Ru migration by the vacancy mechanism in Re (P63/mmc) (on Re's site, paired with a vacancy of Re) was studied in DFT-r2SCAN (remark: this method missed its lab check on differences between solutes), where its Q with thermal equilibrium vacancies equals 5.15 eV and its activation energy for diffusion with a frozen-in vacancy concentration equals 1.90 eV.

the gas-phase dissociative electron attachment e⁻ + SiMe2(CF3) → SiMe2 + CF3⁻ was studied in ωB97M-V//ωB97X-D3(BJ) (remark: not checked against measurements), where its thermochemical reaction threshold ΔE(0 K) equals 0.80 eV.

The (N$_\text{O}$ + V$_\text{In}$) complex in IGZO (InGaZnO$_4$) (P2/m, monoclinic) (Ga and Zn ordered in rows, charge 0, spin 1, on the In site with 6 O at a mean 2.19 Å and the O site with 1 Ga and 3 In at a mean 2.15 Å, about C1 symmetry, nucleus: Zn with 4 O at 1.94 to 2.19 Å and 1 N at 2.13 Å, 2.13 Å from the atom with the most spin) was studied in DD-PBE0 on HSE06 geometries (remark: the isotropic part lacks core polarization), where its isotropic hyperfine coupling constant of ⁶⁷Zn equals 23.9 MHz and its axial component (A∥ − A$_{iso}$)/2 of the ⁶⁷Zn hyperfine tensor equals 2.99 MHz.

Within r²SCAN+rVV10, a shorted capacitor of wurtzite GaN (0001) between Zr-ended ZrN(111) electrodes (8 cation planes thick, rock-salt ZrN strained to fit the film, abrupt single-domain model, at the interface that the polarization points toward) (remark: not checked against measurements; the film reconstructed here) is found to have an interface distance d from the film's terminal cations to the electrode's first atomic layer of 2.53 Å, an electrode rumpling (first atomic layer) of 0.00 Å, an area-normalized Bader charge of the adjacent half-electrode of 8.92 e/nm², an average Bader charge of the film's outermost N atoms of -1.74 e and a height of the film's outermost N atom relative to its last cation plane of 0.99 Å.

Within ωB97M-V//r²SCAN+rVV10, the reaction O-H* + Ru(tmm)(CO)3 → O-Ru(CO)3(tmm·H)* (Ru(tmm)(CO)3 = tricarbonyl(trimethylenemethane)ruthenium) at a full inhibitor layer of ethanol (bound by EtOH + OH* → C2H5O* + H2O; 4.1 per nm²), less one molecule per cell, on a-TiO$_2$ slab with 4.1 surface OH per nm² (A = 1.46 nm² per cell) (remark: not checked against measurements; one patch of a glass that a learned potential made) is found to have an energy of the transition state with respect to the separated reactants of 1.08 eV, an E$_a$ from the adsorbed state of 1.78 eV and an energy change of reaction from isolated reactants to adsorbed products of -0.56 eV.

Within r²SCAN+rVV10//rev-vdW-DF2, the CH$_3$C(CH$_3$)NH adsorbate on the Si termination of hexagonal MoSi$_2$(10$\bar{1}$1) (remark: the same calculation in rev-vdW-DF2 missed its lab check) is found to have a binding energy to the surface (negative if bound) of -2.12 eV and a formation energy taking CH$_4$(g), NH$_3$(g) and H$_2$(g) as reference states of 1.40 eV.

The reaction [C5H7O2]* + Ru(tmm)(CO)3 → [C5H7O2]Ru(tmm)(CO)2* + CO (Ru(tmm)(CO)3 = tricarbonyl(trimethylenemethane)ruthenium) at a full inhibitor layer of acetylacetone (enol) (bound by Hacac → C5H7O2* + ½ H2; 2.7 per nm²) on bare W(110) (1.48 nm² cell) was studied in optB88-vdW//r²SCAN+rVV10 (remark: not checked against measurements; a higher saddle may lie on the way; the top may be a constrained point on the way into the layer), where its energy of the transition state with respect to the separated reactants equals 2.27 eV.

The band of the Si-O stretch of OH bonded to Si (mixed with the motion of the slab's own bonds; the higher in wavenumber of 2 such; one mode per cell) at the reacting site after the step O-H* + MoOCl4 → O-MoOCl3* + HCl on α-cristobalite SiO$_2$(101) surface with 4.9 single silanol groups per nm² (in-plane cell area of 1.6 nm²) was studied in DFT-PBEsol (remark: not checked against measurements; the product may have lower forms; rough, from few k-points), where its IR intensity per cell summed over both in-plane directions equals 88 km/mol.